Simulation summary

short-circuited Pt(111)/wurtzite Al₀.₆₇Sc₀.₃₃N(0001)/Pt(111) capacitor, 8 cation planes thick, ordered alloy with zigzag chains of the rarer cation, fcc Pt strained to fit the film, single domain, with In in place of all the outermost cations at its top interface, at the bottom electrode by PBEsol on r2SCAN+rVV10 geometries (remark: the same calculation in r2SCAN+rVV10 missed its lab check; a band edge is near the Fermi level in r2SCAN+rVV10, so carriers may spill into the film; an interface reacted; includes any change in the interface's bonding) => change in electron barrier height on polarisation reversal (pointing away from the electrode minus towards it) -0.04 eV